CuBS₂ (P2₁) by r2SCAN meta-GGA -> formation energy -0.4 eV per atom
AgH₂OCl (Pmma) by HSE06 hybrid DFT (remark: doubtful: it relaxed to a cell whose proportions differ from the given one's by over 8%) -> formation energy -0.8 eV per atom
KCa₂BiO₅ (Immm) by MACE-MPA-0 (machine-learned potential) -> formation energy -2.1 eV per atom
AlB₂N₂P (P3m1) by HSE06 hybrid DFT (remark: doubtful: it includes the strain energy of another functional's geometry) -> formation energy -0.7 eV per atom
NaMnAs (P4/nmm) by HSE06+D3(BJ) (remark: not the ground state; doubtful: it includes the strain energy of another functional's geometry) -> formation energy -0.3 eV per atom
RbLi₃Ta₄O₁₂ (Im3̄) by SevenNet-l3i5 (machine-learned potential) -> formation energy -2.6 eV per atom
Ag₄IrNiAl₆ (P4mm) by r2SCAN+rVV10 -> formation energy -0.3 eV per atom
Na₂LiSbS₄ (I4̄), I4̄ configuration, 33% heteroatomic pairs by MACE-MPA-0 (machine-learned potential) (remark: doubtful: it relaxed to a cell whose proportions differ from the given one's by over 8%) -> formation energy -0.6 eV per atom
VCr7 (I4/mmm) by SevenNet-l3i5 (machine-learned potential) -> formation energy -0.1 eV per atom
Rb3KIn4Sb4H4 (R3m) by GGA-PBEsol -> formation energy -0.3 eV per atom
Ni₂Pd₂Au₃In₂ (P1̄), P1̄ configuration, 57% heteroatomic pairs by MACE-MPA-0 (machine-learned potential) -> formation energy -0.2 eV per atom
Ta₄V₅ (I4/mmm) by PET-OMat-S (machine-learned potential) -> formation energy 0.0 eV per atom
Co₅Si (P6̄2m) by RPA@PBEsol (remark: doubtful: it includes the strain energy of another functional's geometry) -> formation energy -0.1 eV per atom
C6H6BrN (P21/m) by vdW-DF2 (remark: doubtful: it includes the strain energy of another functional's geometry) -> formation energy -0.1 eV per atom
HfZrSnSe₆ (R3̄), R3̄ configuration, 0% heteroatomic pairs by MACE-MPA-0 (machine-learned potential) (remark: doubtful: it includes the strain energy of another functional's geometry) -> formation energy -1.0 eV per atom
MgIr₂C₆ (Cmmm) by r2SCAN meta-GGA -> formation energy 1.9 eV per atom